When a surface Al atom (bonded to 4 O, and to O of the adsorbate; 1.5 Å below the adsorbate-free surface's top heavy atom) beside intact adsorbed acetylacetone (enol) on α-Al$_{2}$O$_{3}$(0001) after hydroxylation, with 5.1 OH/nm² in terminal and 5.1 OH/nm² in bridging positions (0.73 nm⁻² coverage) is calculated with HSE06 ΔSCF on r2SCAN+rVV10 geometries (remark: its calibration, in a metal, may not carry over; a bond of the surface opens), the E$_{B}$(Al 2p3/2) (adsorbate-free surface E$_{vac}$ = 0, calibrated to one experimental line) is 80.27 eV.